Computed values

Ag<sub>2</sub>GePdSe<sub>4</sub> (space group I-4, tetragonal)
functional: r2SCAN+rVV10
interband contribution to ε<sub>2</sub> at 0.5 eV: 35
interband contribution to ε<sub>2</sub> at 0.75 eV: 23
interband contribution to ε<sub>2</sub> at 1 eV: 11
interband contribution to ε<sub>2</sub> at 1.25 eV: 4.2
interband contribution to ε<sub>2</sub> at 1.5 eV: 6.1
interband contribution to ε<sub>2</sub> at 2 eV: 4.3

Cs4HTeCl (space group I4mm)
functional: hybrid DFT (HSE06)
calculated minimum direct band gap: 2.75 eV
calculated E<sub>g</sub>^SOC: 2.52 eV
calculated direct gap E<sub>g</sub>,dir with spin-orbit coupling included: 2.52 eV

AgFe<sub>2</sub>Ti<sub>3</sub> (space group P4/mmm, tetragonal)
functional: DFT (r2SCAN)
average volume per atom: 15 Å^3/atom

Hf2CoAs2 (space group P63/mmc)
functional: DFT (r2SCAN)
magnitude of the Co spin magnetic moment with spin-orbit coupling: 0.83 μ_B
net spin moment μ<sub>S</sub> from a spin-orbit calculation: 0.83 μB per formula unit

TiMnCu4Al2 (space group P4/mmm)
functional: DFT (r2SCAN)
magnetization: 0.45 T
DOS spin polarization at E<sub>F</sub>: 27 %

NiIr (space group I41/amd)
functional: DFT (r2SCAN)
bulk modulus B: 290 GPa

Se<sub>2</sub>SnTi (space group P6<sub>3</sub>/mmc, hexagonal)
functional: DFT (r2SCAN)
interband contribution to ε<sub>2</sub> at 0.5 eV: 14
interband contribution to ε<sub>2</sub> at 0.75 eV: 17
interband contribution to ε<sub>2</sub> at 1 eV: 12
interband contribution to ε<sub>2</sub> at 1.25 eV: 12
interband contribution to ε<sub>2</sub> at 1.5 eV: 14
interband contribution to ε<sub>2</sub> at 2 eV: 14

tetragonal MoCdTeO$_{6}$ (space group P-42$_{1}$m)
functional: r2SCAN with spin–orbit coupling
SOC-induced valence-band spin splitting: 20 meV
spin splitting of the conduction band: 31 meV
coefficient α of the linear-in-k spin splitting in the conduction band: 0.41 eV Å

Bi<sub>2</sub>InPt<sub>2</sub> (space group P2<sub>1</sub>/m, monoclinic)
functional: DFT (r2SCAN)
NN Pt–In separation: 2.71 Å
NN Pt–Bi separation: 2.74 Å

PdS<sub>8</sub>Ti<sub>4</sub> (space group C2/m, monoclinic)
functional: DFT (r2SCAN)
average volume per atom: 18 Å^3/atom

LaInSn2Br8 (space group P2/m)
functional: r2SCAN+rVV10
electron effective mass: 0.88 mₑ

Cs4Hg2PbSn (space group Amm2)
functional: r2SCAN shifted to the HSE06 gap
long-wavelength limit of the optical refractive index n<sub>∞</sub>: 3.38
high-frequency relative permittivity: 11.4
optical constant n at 589 nm: 3.45
birefringence Δn at long wavelengths: 0.853
birefringence at a wavelength of 589 nm: 1.814
direct absorption edge (α = 1 μm⁻¹): 0.79 eV

Mo<sub>2</sub>Pd<sub>4</sub>Pt<sub>3</sub> (space group P-1, triclinic)
functional: DFT (r2SCAN)
ρλ product along the least favorable axis: 19.2 ×10⁻¹⁶ Ω m²

AgBa<sub>2</sub>Mg<sub>16</sub> (space group R3m, rhombohedral)
functional: DFT (r2SCAN)
occupation n_5p per Ba atom: 6.0
Ba 5p-band center vs. E<sub>F</sub> (occupied states): -13.77 eV
occupation n_4d per Ag atom: 9.9
Ag 4d-band center vs. E<sub>F</sub> (occupied states): -4.74 eV

K<sub>3</sub>STaTe<sub>3</sub> (space group R3m, rhombohedral)
functional: hybrid DFT (HSE06)
calculated minimum direct band gap: 1.98 eV
calculated E<sub>g</sub>^SOC: 1.88 eV
calculated direct gap E<sub>g</sub>,dir with spin-orbit coupling included: 1.88 eV

GaTa<sub>3</sub> (space group I-4, tetragonal)
functional: DFT (r2SCAN)
density of states at the Fermi level: 0.71 per eV per atom